Calculated properties

## Ti<sub>16</sub>Ru<sub>15</sub>Cu in Fm-3m
DFT (r2SCAN) results
bulk modulus: 223 GPa

## Zr<sub>4</sub>IrPt<sub>3</sub>Au<sub>4</sub> in Amm2
DFT-LDA results
bulk modulus: 204 GPa

## TlGeCl3 in P21/m
a search for surface states (r2SCAN+rVV10) results
remark: may differ on a face or cut of like energy
calculated reach of empty surface states into the gap: 0.00 eV
calculated reach of filled surface states into the gap: 0.00 eV
calculated part of the gap that surface states fill: 0.00 eV

## BaO<sub>2</sub> in P4<sub>2</sub>/mnm
DFT (r2SCAN) results
calculated band gap: 4.1 eV

## Zr<sub>2</sub>CuN in P6<sub>3</sub>/mmc
DFT (r2SCAN) results
energy of formation: -0.9 eV/atom

## TiTa<sub>2</sub>S<sub>6</sub> in P6<sub>3</sub>/mcm
DFT (r2SCAN) results
remark: the magnetic order is undecided
net moment: 0.0 μB/atom

## Aurivillius-phase Bi<sub>2</sub>W<sub>2</sub>O<sub>9</sub> in Pbcn
hybrid DFT (HSE06) results
calculated least direct gap: 3.80 eV
density: 8.62 g/cm³
energy above competing phases: -1 meV/atom

## Ge7Si3O20 in Cmmm
evGW0 from r2SCAN results
least direct gap by evGW0: 5.81 eV

## Li<sub>2</sub>Ag<sub>8</sub>Pb<sub>5</sub>Mg<sub>5</sub>S<sub>20</sub>(1 0 -2) slab in C2
r2SCAN+rVV10 results
surface energy: 0.5 J/m2

## LaNi<sub>4</sub>Cd in F-43m
DFT (r2SCAN) results
density: 8.93 g/cm³
energy above competing phases: 35 meV/atom
cohesive energy: 4.15 eV/atom
states at Fermi level: 0.46 per eV per atom

## Hf9N10 in C2/m
DFT (r2SCAN) results
energy of formation: -1.9 eV/atom

## CeTh<sub>3</sub>C<sub>4</sub>(1 1 1) slab in P4/mmm
r2SCAN+rVV10 results
work function: 2.7 eV